Compound  Space group  Case  Method  Remark  Total magnetic moment per atom [μB per atom]
rhombohedral Na<sub>2</sub>Mn<sub>3</sub>TaO<sub>8</sub>  R-3m, No. 166  -  r2SCAN  not the ground state  0.86
hexagonal LiCrNBr  P-6m2, No. 187  at 4 GPa  PBE+D3(BJ)  -  0.28
orthorhombic RuPtPdNi  Pmmm, No. 47  on the lattice of FePtPdNi  optB86b-vdW  -  0.00
cubic strontium manganese trioxide (SrMnO<sub>3</sub>)  Pm-3m, No. 221  -  r2SCAN  not the ground state  0.61